Computed values

Formula	Space group	System	Theory	Remark	Result
2H-WS2	P63/mmc	phosphorus atom occupying a tungsten lattice site	r²SCAN+rVV10	this charge state isn't settled	Bader charge of the P atom (defect charge -2) 0.54 e
monoclinic HfO2	-	phosphorus atom occupying a hafnium lattice site	r2SCAN meta-GGA	-	Bader charge of the P atom (defect charge +1) 3.84 e; Bader charge of the P atom (defect charge -1) 2.34 e
Pb2ZrTiO6	R3m	phosphorus atom occupying a lead lattice site, lattice site of multiplicity 3 and Wyckoff letter a, bonded to 9 O, bond lengths averaging 2.77 Å	r2SCAN meta-GGA	this charge state isn't settled	Bader charge of the P atom (defect charge +3) 3.87 e; Bader charge of the P atom (defect charge +1) 2.31 e; Bader charge of the P atom (defect charge -1) 1.11 e
sphalerite ZnSe	-	phosphorus atom occupying a selenium lattice site	r2SCAN meta-GGA	-	Bader charge of the P atom (defect charge -1) -0.91 e